DFT results

At the r²SCAN+rVV10 level, HgMoO4 (C2/c, #15) shows a formation energy of -1.6 eV/atom.

According to HSE, K2SrZnBi2 (R-3m, #166) has a formation energy of -0.5 eV/atom.

According to rev-vdW-DF2, (NF3)(CF4) (R3m, #160) has a formation energy of -1.3 eV/atom.

At the r²SCAN level, BaRe2O8 (I4/m) shows a formation energy of -2.2 eV/atom.

At the r²SCAN level, Sr3CaPd (Pm-3m, #221) shows a formation energy of -0.3 eV/atom.

At the GGA-PBE level, TiCu4In (F-43m, #216) shows a formation energy of -0.1 eV/atom.

According to GGA-PBE, YbZr3Cu2 (P4/mmm, #123) has a formation energy of -0.1 eV/atom.

At the r²SCAN+D4 level, SbAsO2F2 (P-1, #2) shows a formation energy of -1.8 eV/atom.

According to r²SCAN, double perovskite Cs2AgInF6 has a formation energy of -2.6 eV/atom.

At the r²SCAN level, InZrS2 (R-3m, #166) shows a formation energy of -1.3 eV/atom.

At the GGA-PBEsol level, YPd3H (P63/mmc, #194) shows a formation energy of -0.8 eV/atom.

At the r²SCAN+rVV10 level, CsLa3O2N2 (Cm, #8) shows a formation energy of -2.2 eV/atom.

At the r²SCAN+rVV10 level, TiMo2NiB3 (Cmcm) shows a formation energy of -0.7 eV/atom.

At the r²SCAN level, ThP2 (Pnma, #62) shows a formation energy of -1.2 eV/atom.

According to rev-vdW-DF2, SnICl (Pnma, #62) has a formation energy of -0.9 eV/atom.

At the r²SCAN level, Hg3SnF6 (R-3, #148) shows a formation energy of -1.9 eV/atom.